ScB3N4 [Amm2], Imm2 order / PET-OMat-S (machine-learned potential) (remark: doubtful: a label or description may not fit the structure that was computed) / energy relative to the P4̄3m ordering: -237.4 meV per atom